{"formula": "formation of [RhCl5(H2O)]²⁻ from [RhCl4(H2O)2]⁻ and Cl⁻ with loss of H2O in aqueous solution", "xc": "ωB97M-V/SMD//B3LYP-D4 with no outer waters", "remark": "this method missed its lab check; the method's mean absolute error on like measurements is 8.1 log units", "log10 of the complex formation constant at 25 °C": 2.8, "standard free energy of reaction (ΔG°_r, 25 °C) [kJ/mol]": -16.1}
{"formula": "[In(H2O)6]³⁺(aq) + CO3²⁻(aq) ⇌ [In(HCO3)(OH)(H2O)4]⁺(aq) + H2O", "case": "ligand, in any protonation state: carbonate", "xc": "LC-ωPBE-D3(BJ)/SMD//B3LYP-D4 with no outer waters", "remark": "the same calculation in ωB97M-V/SMD missed its lab check; the method's mean absolute error on like measurements is 8.8 log units", "log10 of the complex formation constant at 25 °C": 26.7}
{"formula": "the aqueous equilibrium [Ni(H2O)6]²⁺ + C2H3N3 ⇌ [Ni(C2H3N3)(H2O)5]²⁺ + H2O", "case": "ligand, in any protonation state: 1,2,4-triazole", "xc": "PBE0-D3(BJ)/SMD//B3LYP-D4 with no outer waters", "remark": "the same calculation in ωB97M-V/SMD missed its lab check; the method's mean absolute error on like measurements is 8.8 log units", "log10 of the complex formation constant at 25 °C": 2.3}
{"formula": "Cu(H2O)4+ + NH3 = Cu(NH3)(H2O)2+ + 2 H2O (in water)", "xc": "DLPNO-CCSD(T)/CBS//B3LYP-D4 plus ωB97M-V/SMD solvation with no outer waters", "remark": "the same calculation in ωB97M-V/SMD missed its lab check; the method's mean absolute error on like measurements is 9.5 log units", "log10 of the complex formation constant at 25 °C": 11.9}
{"formula": "reaction [Mn(H2O)6]²⁺ + NH2OH ⇌ [Mn(NH2OH)(H2O)5]²⁺ + H2O in aqueous solution", "case": "ligand, in any protonation state: hydroxylamine", "xc": "PBE0-D3(BJ)/SMD//B3LYP-D4 with 12 explicit outer waters", "remark": "the same calculation in ωB97M-V/SMD missed its lab check; the method's mean absolute error on like measurements is 2.2 log units", "log10 of the complex formation constant at 25 °C": 3.2}
{"formula": "aqueous equilibrium [Ga(H2O)6]³⁺ + C6H5O7³⁻ ⇌ [Ga(C6H5O7)(H2O)3] + 3 H2O", "case": "ligand, in any protonation state: citrate", "xc": "r2SCAN-D4/SMD//B3LYP-D4 with no outer waters", "remark": "the same calculation in ωB97M-V/SMD missed its lab check; the method's mean absolute error on like measurements is 8.8 log units", "log10 of the complex formation constant at 25 °C": 36.6}
{"formula": "aqueous-phase reaction of [Co(H3SiO4)(H2O)5]⁺ with H3SiO4⁻ giving [Co(H3SiO4)2(H2O)4] + H2O", "case": "ligand, in any protonation state: silicate", "xc": "r2SCAN-D4/SMD//B3LYP-D4 with 12 explicit outer waters", "remark": "the same calculation in ωB97M-V/SMD missed its lab check; the method's mean absolute error on like measurements is 1.9 log units", "log10 of the complex formation constant at 25 °C": 4.6}
{"formula": "[Fe(H2O)6]³⁺(aq) + H2P2O7²⁻(aq) ⇌ [Fe(H2P2O7)(H2O)4]⁺(aq) + 2 H2O", "case": "ligand, in any protonation state: pyrophosphate", "xc": "LC-ωPBE-D3(BJ)/SMD//B3LYP-D4 with no outer waters", "remark": "the same calculation in ωB97M-V/SMD missed its lab check; the method's mean absolute error on like measurements is 8.8 log units", "log10 of the complex formation constant at 25 °C": 24.4}
{"formula": "Cl⁻ binding to [InCl2(H2O)4]⁺ in water (giving [InCl3(H2O)3] + H2O)", "xc": "PBE0-D3(BJ)/SMD//B3LYP-D4 with 12 explicit outer waters", "remark": "the same calculation in ωB97M-V/SMD missed its lab check; the method's mean absolute error on like measurements is 2.2 log units", "log10 of the complex formation constant at 25 °C": -3.5}
{"formula": "aqueous equilibrium [Ni(H2O)6]²⁺ + C10H12N2O8⁴⁻ ⇌ [Ni(C10H12N2O8)(H2O)]²⁻ + 5 H2O", "case": "ligand, in any protonation state: ethylenediaminetetraacetate", "xc": "ωB97M-V/C-PCM//B3LYP-D4 with no outer waters", "remark": "the same calculation in ωB97M-V/SMD missed its lab check; a species may have a lower form", "log10 of the complex formation constant at 25 °C": 57.7}
{"formula": "[Sc(H2O)7]³⁺(aq) + HPO4²⁻(aq) ⇌ [Sc(HPO4)(H2O)5]⁺(aq) + 2 H2O", "case": "ligand, in any protonation state: phosphate", "xc": "DLPNO-CCSD(T)/CBS//B3LYP-D4 plus ωB97M-V/SMD solvation with no outer waters", "remark": "the same calculation in ωB97M-V/SMD missed its lab check; the method's mean absolute error on like measurements is 9.5 log units", "log10 of the complex formation constant at 25 °C": 24.7}
{"formula": "complexation equilibrium [Sn(H2O)5]²⁺ + C3H2O4²⁻ ⇌ [Sn(C3H2O4)(H2O)2] + 3 H2O in water", "case": "ligand, in any protonation state: malonate", "xc": "r2SCAN-D4/SMD//B3LYP-D4 with 12 explicit outer waters", "remark": "the same calculation in ωB97M-V/SMD missed its lab check; the method's mean absolute error on like measurements is 1.9 log units", "log10 of the complex formation constant at 25 °C": 4.5}
{"formula": "complexation equilibrium [Co(H2O)6]²⁺ + C3H5NO2S²⁻ ⇌ [Co(C3H5NO2S)(H2O)3] + 3 H2O in water", "case": "ligand, in any protonation state: L-cysteinate", "xc": "ωB97M-V/SMD//B3LYP-D4 with 12 explicit outer waters", "remark": "this method missed its lab check; the method's mean absolute error on like measurements is 1.8 log units", "log10 of the complex formation constant at 25 °C": 11.9, "standard free energy of reaction (ΔG°_r, 25 °C) [kJ/mol]": -67.8}
{"formula": "aqueous-phase ligand exchange equilibrium [Fe(H2O)6]³⁺ + CH4N2S ⇄ [Fe(CH4N2S)(H2O)5]³⁺ + H2O", "case": "ligand, in any protonation state: thiourea", "xc": "LC-ωPBE-D3(BJ)/SMD//B3LYP-D4 with no outer waters", "remark": "the same calculation in ωB97M-V/SMD missed its lab check; the method's mean absolute error on like measurements is 8.8 log units", "log10 of the complex formation constant at 25 °C": 4.7}
{"formula": "aqueous-phase ligand exchange equilibrium [Co(NH3)2(H2O)4]³⁺ + NH3 ⇄ [Co(NH3)3(H2O)3]³⁺ + H2O", "xc": "ωB97M-V/SMD//B3LYP-D4 with 12 explicit outer waters plus a DLPNO-CCSD(T) correction found without them", "remark": "the same calculation in ωB97M-V/SMD missed its lab check; the method's mean absolute error on like measurements is 2.3 log units; a species may have a lower form", "log10 of the complex formation constant at 25 °C": 7.5}
{"formula": "the aqueous equilibrium [Ga(H2O)6]³⁺ + NO2⁻ ⇌ [Ga(NO2)(H2O)5]²⁺ + H2O", "case": "ligand, in any protonation state: nitrite", "xc": "r2SCAN-D4/SMD//B3LYP-D4 with no outer waters", "remark": "the same calculation in ωB97M-V/SMD missed its lab check; the method's mean absolute error on like measurements is 8.8 log units", "log10 of the complex formation constant at 25 °C": 7.9}
{"formula": "aqueous complex formation ([Sn(NH3)2(H2O)2]^2+ + NH3 = [Sn(NH3)3(H2O)2]^2+)", "xc": "ωB97M-V/SMD//B3LYP-D4 with 12 explicit outer waters", "remark": "this method missed its lab check; the method's mean absolute error on like measurements is 1.8 log units", "log10 of the complex formation constant at 25 °C": 2.1, "standard free energy of reaction (ΔG°_r, 25 °C) [kJ/mol]": -12.1}
{"formula": "[Cu(H2O)6]²⁺ + C3H3N2⁻ = [Cu(C3H4N2)(OH)(H2O)3]⁺ + 2 H2O (aqueous)", "case": "ligand, in any protonation state: imidazole", "xc": "r2SCAN-D4/SMD//B3LYP-D4 with no outer waters", "remark": "the same calculation in ωB97M-V/SMD missed its lab check; the method's mean absolute error on like measurements is 8.8 log units", "log10 of the complex formation constant at 25 °C": 20.5}
{"formula": "[Zn(H2O)6]²⁺ + C3H3N2⁻ = [Zn(C3H4N2)(OH)(H2O)3]⁺ + 2 H2O (aqueous)", "case": "ligand, in any protonation state: imidazole", "xc": "r2SCAN-D4/SMD//B3LYP-D4 with 12 explicit outer waters", "remark": "the same calculation in ωB97M-V/SMD missed its lab check; the method's mean absolute error on like measurements is 1.9 log units", "log10 of the complex formation constant at 25 °C": 12.4}
{"formula": "the aqueous equilibrium [Y(H2O)8]³⁺ + C2O4²⁻ ⇌ [Y(C2O4)(H2O)7]⁺ + H2O", "case": "ligand, in any protonation state: oxalate", "xc": "r2SCAN-D4/SMD//B3LYP-D4 with 12 explicit outer waters", "remark": "the same calculation in ωB97M-V/SMD missed its lab check; the method's mean absolute error on like measurements is 1.9 log units", "log10 of the complex formation constant at 25 °C": 8.3}
{"formula": "aqueous-phase ligand exchange equilibrium [Fe(C2H7NO)(H2O)5]³⁺ + C2H7NO ⇄ [Fe(C2H8NO)2(OH)2(H2O)2]³⁺ + H2O", "case": "ligand, in any protonation state: ethanolamine", "xc": "r2SCAN-D4/SMD//B3LYP-D4 with no outer waters", "remark": "the same calculation in ωB97M-V/SMD missed its lab check; the method's mean absolute error on like measurements is 8.8 log units", "log10 of the complex formation constant at 25 °C": 8.4}
{"formula": "aqueous complex formation ([Ni(C2H7NO)(H2O)4]^2+ + C2H7NO = [Ni(C2H7NO)2(H2O)2]^2+ + 2 H2O)", "case": "ligand, in any protonation state: ethanolamine", "xc": "PBE0-D3(BJ)/SMD//B3LYP-D4 with 12 explicit outer waters", "remark": "the same calculation in ωB97M-V/SMD missed its lab check; the method's mean absolute error on like measurements is 2.2 log units", "log10 of the complex formation constant at 25 °C": 3.6}
{"formula": "reaction [Mn(H2O)6]²⁺ + C6H5N3 ⇌ [Mn(C6H5N3)(H2O)5]²⁺ + H2O in aqueous solution", "case": "ligand, in any protonation state: benzotriazole", "xc": "r2SCAN-D4/SMD//B3LYP-D4 with 12 explicit outer waters", "remark": "the same calculation in ωB97M-V/SMD missed its lab check; the method's mean absolute error on like measurements is 1.9 log units", "log10 of the complex formation constant at 25 °C": 0.3}
{"formula": "reaction [Ni(H2O)6]²⁺ + C6H5N3 ⇌ [Ni(C6H5N3)(H2O)5]²⁺ + H2O in aqueous solution", "case": "ligand, in any protonation state: benzotriazole", "xc": "r2SCAN-D4/SMD//B3LYP-D4 with 12 explicit outer waters", "remark": "the same calculation in ωB97M-V/SMD missed its lab check; the method's mean absolute error on like measurements is 1.9 log units", "log10 of the complex formation constant at 25 °C": 2.2}